Computed values

Within r2SCAN meta-GGA, Hf2ZrCo3 (space group P4/mmm, #123) is found to have a calculated band gap of 0.00 eV.
Within r2SCAN meta-GGA, Rb2Hg2TeO6 (space group C2/m, #12) is found to have a calculated band gap of 1.00 eV.
BaZnCo2F8 (space group P-1, #2) was studied in HSE06 hybrid DFT, where its calculated band gap equals 4.70 eV.
Ti2RhSi2 (space group P4/mbm, #127) was studied in r2SCAN meta-GGA, where its calculated band gap equals 0.00 eV.
osmium(IV) chloride (space group Cmmm, #65) was studied in HSE06 hybrid DFT, where its calculated band gap equals 1.94 eV.
SrCl2F2 (space group C2/m) was studied in r2SCAN meta-GGA, where its calculated band gap equals 3.25 eV.
Within HSE06 hybrid DFT, KC6O3NH2Cl2 (space group P-1, #2) is found to have a calculated band gap of 2.19 eV.
Within HSE06 hybrid DFT, Cr2SbS2 (space group P21/m, #11) is found to have a calculated band gap of 0.00 eV.
Within HSE06 hybrid DFT, Rb2Li14Sn3O14 (space group Immm) is found to have a calculated band gap of 5.14 eV.
Within r2SCAN meta-GGA, CsRb3P2O7 (space group C2/m, #12) is found to have a calculated band gap of 5.25 eV.
Within HSE06 hybrid DFT, Na2PaNp2Se6 (space group C2/m) is found to have a calculated band gap of 2.05 eV.
Within HSE06 hybrid DFT, Cs2LiGdCl6 (space group Fm-3m, #225) is found to have a calculated band gap of 6.13 eV.
Within HSE06 hybrid DFT, Sc2GeS4 (space group Pnma, #62) is found to have a calculated band gap of 1.88 eV.
Within r2SCAN+rVV10, BaYPdTe3 (space group Cmcm, #63) is found to have a calculated band gap of 0.00 eV.
Within GW (G₀W₀@r2SCAN), ScSiTe3 (space group P-31m, #162) is found to have a calculated band gap of 1.61 eV.
Within HSE06 hybrid DFT, Ni5SnO4(BO3)2 (space group Pnma) is found to have a calculated band gap of 4.33 eV.